Q: What does HSE06 give for SrGe (strontium germanide) (space group P212121, orthorhombic)?
A: The calculated minimum direct band gap is 0.71 eV and the calculated band gap including spin-orbit coupling is 0.59 eV.

Task: estimate the HSE06 result for Na2Ba4O5 (space group R-3m).
Answer: calculated minimum direct band gap 4.20 eV

Task: estimate the r2SCAN result for Ba2Ca13O48Tc2Ti15 (space group P1, triclinic).
Answer: average volume per atom 11.5 Å3/atom

Task: estimate the r2SCAN+U result for CaNiO3 (calcium nickel oxide) (space group P6322, hexagonal).
Answer: calculated band gap 2.00 eV

Task: estimate the r2SCAN result for KLu2CuS4 (potassium lutetium copper sulfide) (space group Cmcm, orthorhombic).
Answer: mass density 5.57 g/cm^3, formation energy ΔE_cp relative to the most competing phases -13 meV per atom and crystal binding energy relative to isolated atoms 5.02 eV per atom

Q: What does r2SCAN give for TaNb5C6 (tantalum niobium carbide) (space group P63/mcm, hexagonal)?
A: The elastic shear modulus is 209 GPa and the E-modulus is 513 GPa.

Task: estimate the r2SCAN result for ordered Ni4Zn3Sn0.5Ge0.5 (space group C2/m, monoclinic).
Answer: E_f -0.21 eV per atom

As measured, Bi2O3 (P21/c) has a formation enthalpy of -137.1 kcal/mol (291 K).
Q: What does r2SCAN give for Bi2O3 (bismuth oxide) (space group R-3, rhombohedral)?
A: The E_f is -1.24 eV per atom.

Task: estimate the r2SCAN+rVV10 result for Pt2Ga2Al (space group P-3m1).
Answer: magnetic moment 0.00 μB/atom

Task: estimate the r2SCAN result for ordered Mg0.5Zn0.5Se2 (space group P21/c, monoclinic).
Answer: elastic shear modulus 33 GPa and E-modulus 84 GPa

Task: estimate the r2SCAN result for Ba3PtZrSe4S2 (space group Cc).
Answer: elastic shear modulus 22 GPa and E-modulus 56 GPa

Task: estimate the RPBE result for AsGeMn4(001) (space group P4mm, tetragonal) (slab: large) (remark: relaxed again to a volume 8% smaller than its try's).
Answer: carbon adsorption energy calculated with the RPBE functional 2.71 eV, oxygen adsorption energy calculated with the RPBE functional 0.66 eV and carbon adsorption energy minus oxygen adsorption energy calculated with the RPBE functional 2.05 eV